r2SCAN+rVV10 predicts that KLi₂AcCl₆ in R3 has an electron DOS effective mass of 0.70 mₑ, an effective density of states in the conduction band at 300 K of 1.5e+19 cm⁻³, an energy distance from the lowest conduction band to the next of 0.24 eV, an effective mass of holes of 2.5 mₑ, a hole DOS effective mass of 3.4 mₑ and an effective valence band density of states (300 K) of 1.6e+20 cm⁻³.
DFT (r2SCAN) predicts that RaF₂ in Fm3̄m has an electron DOS effective mass of 0.43 mₑ, an effective density of states in the conduction band at 300 K of 7.1e+18 cm⁻³, an energy distance from the lowest conduction band to the next of 3.73 eV, an effective mass of holes of 4.9 mₑ, a hole DOS effective mass of 25 mₑ and an effective valence band density of states (300 K) of 3.1e+21 cm⁻³.
r2SCAN+rVV10 predicts that Na₃Sm₂TbTe₆ in C2/m has an electron DOS effective mass of 1.2 mₑ, an effective density of states in the conduction band at 300 K of 3.3e+19 cm⁻³, an energy distance from the lowest conduction band to the next of 0.30 eV, an effective mass of holes of 0.54 mₑ, a hole DOS effective mass of 1.1 mₑ and an effective valence band density of states (300 K) of 2.8e+19 cm⁻³.
r2SCAN+rVV10 predicts that NaBaLaCl₆ in P3̄1c has an electron DOS effective mass of 41 mₑ, an effective density of states in the conduction band at 300 K of 6.6e+21 cm⁻³, an energy distance from the lowest conduction band to the next of 0.00 eV, an effective mass of holes of 8.3 mₑ, a hole DOS effective mass of 15 mₑ and an effective valence band density of states (300 K) of 1.5e+21 cm⁻³.
r2SCAN+rVV10 predicts that CsAgZnSe₂ in Cmme has an electron DOS effective mass of 0.29 mₑ, an effective density of states in the conduction band at 300 K of 3.9e+18 cm⁻³, an energy distance from the lowest conduction band to the next of 0.36 eV, an effective mass of holes of 1.0 mₑ, a hole DOS effective mass of 1.6 mₑ and an effective valence band density of states (300 K) of 5e+19 cm⁻³.
r2SCAN+rVV10 gives C16H12I2 in R-3m an electron DOS effective mass of 1.5 mₑ, an effective density of states in the conduction band at 300 K of 4.7e+19 cm⁻³, an energy distance from the lowest conduction band to the next of 1.22 eV, an effective mass of holes of 1.8 mₑ, a hole DOS effective mass of 5.0 mₑ and an effective valence band density of states (300 K) of 2.8e+20 cm⁻³.
DFT (r2SCAN) gives baryte (BaSO₄) an electron DOS effective mass of 0.50 mₑ, an effective density of states in the conduction band at 300 K of 8.8e+18 cm⁻³, an energy distance from the lowest conduction band to the next of 0.27 eV, an effective mass of holes of 9.3 mₑ, a hole DOS effective mass of 12 mₑ and an effective valence band density of states (300 K) of 1.1e+21 cm⁻³.
r2SCAN+rVV10 predicts that C₁₅H₁₇N₃O₂ in P2₁ has an electron DOS effective mass of 2.5 mₑ, an effective density of states in the conduction band at 300 K of 1e+20 cm⁻³, an energy distance from the lowest conduction band to the next of 0.04 eV, an effective mass of holes of 14 mₑ, a hole DOS effective mass of 12 mₑ and an effective valence band density of states (300 K) of 1.1e+21 cm⁻³.
DFT (r2SCAN) predicts that KAu(NO₃)₄ in P2₁/c has an electron DOS effective mass of 31 mₑ, an effective density of states in the conduction band at 300 K of 4.4e+21 cm⁻³, an energy distance from the lowest conduction band to the next of 0.00 eV, an effective mass of holes of 42 mₑ, a hole DOS effective mass of 15 mₑ and an effective valence band density of states (300 K) of 1.5e+21 cm⁻³.
DFT (r2SCAN) gives BiCuO₃ in Pnma an electron DOS effective mass of 5.1 mₑ, an effective density of states in the conduction band at 300 K of 2.9e+20 cm⁻³, an energy distance from the lowest conduction band to the next of 0.00 eV, an effective mass of holes of 3.1 mₑ, a hole DOS effective mass of 6.2 mₑ and an effective valence band density of states (300 K) of 3.9e+20 cm⁻³.
DFT (r2SCAN) predicts that Ba₂AgCuSe₂F₂ in P4̄m2 has an electron DOS effective mass of 0.34 mₑ, an effective density of states in the conduction band at 300 K of 5e+18 cm⁻³, an energy distance from the lowest conduction band to the next of 0.60 eV, an effective mass of holes of 1.1 mₑ, a hole DOS effective mass of 3.5 mₑ and an effective valence band density of states (300 K) of 1.6e+20 cm⁻³.
r2SCAN+rVV10 predicts that C5H11Cl2N3 in P21 has an electron DOS effective mass of 5.3 mₑ, an effective density of states in the conduction band at 300 K of 3.1e+20 cm⁻³, an energy distance from the lowest conduction band to the next of 0.00 eV, an effective mass of holes of 9.0 mₑ, a hole DOS effective mass of 13 mₑ and an effective valence band density of states (300 K) of 1.2e+21 cm⁻³.
r2SCAN+rVV10 predicts that Nb₃SI₄Br₃ in P3m1 has an electron DOS effective mass of 5.2 mₑ, an effective density of states in the conduction band at 300 K of 2.9e+20 cm⁻³, an energy distance from the lowest conduction band to the next of 0.74 eV, an effective mass of holes of 6.7 mₑ, a hole DOS effective mass of 15 mₑ and an effective valence band density of states (300 K) of 1.5e+21 cm⁻³.
r2SCAN+U gives Li₂VF₄ in Imma an electron DOS effective mass of 0.70 mₑ, an effective density of states in the conduction band at 300 K of 1.5e+19 cm⁻³, a gap to the next-higher conduction band in the same spin channel of 0.67 eV, a hole DOS effective mass of 30 mₑ, an effective valence band density of states (300 K) of 4.1e+21 cm⁻³ and a splitting between the top valence band and the next same-spin band of 0.06 eV.
r2SCAN+U gives Hg2Mn2SF6 in Fd-3m an electron DOS effective mass of 0.43 mₑ, an effective density of states in the conduction band at 300 K of 7.1e+18 cm⁻³, a gap to the next-higher conduction band in the same spin channel of 2.42 eV, an effective mass of holes of 3.3 mₑ, a hole DOS effective mass of 5.2 mₑ and an effective valence band density of states (300 K) of 3e+20 cm⁻³.
r2SCAN+rVV10 predicts that K3AgSe2 in R-3c has an electron DOS effective mass of 0.40 mₑ, an effective density of states in the conduction band at 300 K of 6.3e+18 cm⁻³, an energy distance from the lowest conduction band to the next of 1.12 eV, an effective mass of holes of 5.1 mₑ, a hole DOS effective mass of 10 mₑ and an effective valence band density of states (300 K) of 7.9e+20 cm⁻³.
r2SCAN+rVV10 gives TlCaLaCl6 in P-31c an electron DOS effective mass of 40 mₑ, an effective density of states in the conduction band at 300 K of 6.4e+21 cm⁻³, an energy distance from the lowest conduction band to the next of 0.00 eV, an effective mass of holes of 1.0 mₑ, a hole DOS effective mass of 0.96 mₑ and an effective valence band density of states (300 K) of 2.3e+19 cm⁻³.
r2SCAN+U+rVV10 predicts that CsNiCl₃ in P6₃/mmc has an electron DOS effective mass of 13 mₑ, an effective density of states in the conduction band at 300 K of 1.2e+21 cm⁻³, a gap to the next-higher conduction band in the same spin channel of 0.00 eV, an effective mass of holes of 4.5 mₑ, a hole DOS effective mass of 9.6 mₑ and an effective valence band density of states (300 K) of 7.5e+20 cm⁻³.
r2SCAN+rVV10 predicts that C₁₂H₁₈Cd₃N₁₂O₂S₄ in P1̄ has an electron DOS effective mass of 2.1 mₑ, an effective density of states in the conduction band at 300 K of 7.4e+19 cm⁻³, an energy distance from the lowest conduction band to the next of 0.10 eV, an effective mass of holes of 5.7 mₑ, a hole DOS effective mass of 5.2 mₑ and an effective valence band density of states (300 K) of 2.9e+20 cm⁻³.
DFT (r2SCAN) gives Li4Sc3NpSe8 in R-3m an electron DOS effective mass of 1.1 mₑ, an effective density of states in the conduction band at 300 K of 2.9e+19 cm⁻³, a gap to the next-higher conduction band in the same spin channel of 0.00 eV, an effective mass of holes of 0.99 mₑ, a hole DOS effective mass of 2.8 mₑ and an effective valence band density of states (300 K) of 1.2e+20 cm⁻³.
r2SCAN+U predicts that Ca₂MnTiO₆ in I4/m has an electron DOS effective mass of 1.5 mₑ, an effective density of states in the conduction band at 300 K of 4.5e+19 cm⁻³, a gap to the next-higher conduction band in the same spin channel of 0.38 eV, an effective mass of holes of 2.0 mₑ, a hole DOS effective mass of 6.9 mₑ and an effective valence band density of states (300 K) of 4.6e+20 cm⁻³.
DFT (r2SCAN) gives Na₂SrTa₂O₇ in I4/mmm an electron DOS effective mass of 1.2 mₑ, an effective density of states in the conduction band at 300 K of 3.3e+19 cm⁻³, an energy distance from the lowest conduction band to the next of 0.09 eV, an effective mass of holes of 3.4 mₑ, a hole DOS effective mass of 4.7 mₑ and an effective valence band density of states (300 K) of 2.5e+20 cm⁻³.
r2SCAN+U predicts that Ba₅Sm₈Mn₄O₂₁ in I4/m has an electron DOS effective mass of 3.0 mₑ, an effective density of states in the conduction band at 300 K of 1.3e+20 cm⁻³, a gap to the next-higher conduction band in the same spin channel of 0.30 eV, an effective mass of holes of 20 mₑ, a hole DOS effective mass of 14 mₑ and an effective valence band density of states (300 K) of 1.4e+21 cm⁻³.
r2SCAN+rVV10 predicts that Rb₂ZrAs₂S₆ in P3̄ has an electron DOS effective mass of 6.3 mₑ, an effective density of states in the conduction band at 300 K of 4e+20 cm⁻³, an energy distance from the lowest conduction band to the next of 0.53 eV, an effective mass of holes of 1.7 mₑ, a hole DOS effective mass of 5.5 mₑ and an effective valence band density of states (300 K) of 3.2e+20 cm⁻³.